[DFT-r2SCAN] Ag2SiSe3 (P2_1/c), uniaxial strain ∥ [010]: -2.4%: calculated energy gap = 1.14 eV
[DFT-HSE06] CsNaMg2Sb2 (P4mm): calculated energy gap = 1.39 eV
[rVV10] HfPtS3Te (P3m1): frequency of the lowest Γ-point optical mode (negative values denote imaginary frequencies) = 22.29 cm-1
[DFT-r2SCAN] Au2Ga2Sn (P-3m1): ρλ along the c-axis = 8.330 10⁻¹⁶ Ω m²
[PET-MAD-S 1.6 (machine-learned potential)] La2AgIn3 (P3m1), at 4.5 GPa: frequency of the lowest Γ-point optical mode (negative values denote imaginary frequencies) = 79.13 cm-1
[PET-OMat-S (machine-learned potential)] La2Pd2ZnHgGa4 (C222) (remark: doubtful: the cell and its end members may not have kept one structure): mixing energy relative to LaPdZnGa2 and LaPdHgGa2 in the I-4m2 structure = -3.455 meV atom⁻¹
[PBEsol+SOC] Ir5Tl (Cmmm): density of states N(E) averaged over approximately E_F ± 0.2 eV = 1.081 states/eV per atom
[DFT (LDA)] ZnWSe4 (C2/c), under 1.5 GPa pressure: density of states N(E) averaged over approximately E_F ± 0.4 eV = 0.334 states/eV per atom
[DFT-r2SCAN] Ni8Al3C (P422): average volume per atom = 11.1 A^3/atom
[DFT-PBEsol] TiAu4 (I4/m): average volume per atom = 16.5 A^3/atom
[CAM-B3LYP] Cd2AsI (I-42d), at 3 GPa: calculated E_g^dir = 3.956 eV
[MACE-MPA-0 (machine-learned potential)] Mg4Cu4As3P (I4mm): bulk elastic modulus = 86 GPa
[HISS] Cu4ZrS4 (I-42m): calculated E_g^dir = 3.352 eV
[DFT-HSE06] KCaBr3 (Cmcm), -2.25% biaxial strain in the (001) plane: lattice constant a = 4.192 Å, cell parameter along the b axis = 14.02 Å, c = 10.94 Å, ρ = 3.294 g/cm^3, mean nearest-neighbour distance = 2.970 Å, shortest center-to-vertex distance in the Ca coordination polyhedron = 2.897 Å
[MACE-MPA-0 (machine-learned potential)] Li2Nb2Se3O (P3m1): formation enthalpy = -1.18 eV atom⁻¹
[DFT-HSE06] SnMoS2Te2 (P-6m2) (remark: doubtful: it includes the strain energy of another functional's geometry): formation enthalpy = -0.22 eV atom⁻¹